{"compound": "C16H14O2", "space_group": "P21212", "method": "r2SCAN+rVV10 shifted to the HSE06 gap", "refractive index at long wavelengths": 1.78, "electronic permittivity": 3.17, "refractive index at 589 nm": 1.83, "birefringence at long wavelengths": 0.301, "birefringence at 589 nm": 0.349, "Abbe number": 21}
{"compound": "Co3FeN4", "space_group": "I-42m", "method": "DFT-r2SCAN", "magnetisation [T]": 0.20, "spin polarisation at Fermi level [%]": -3}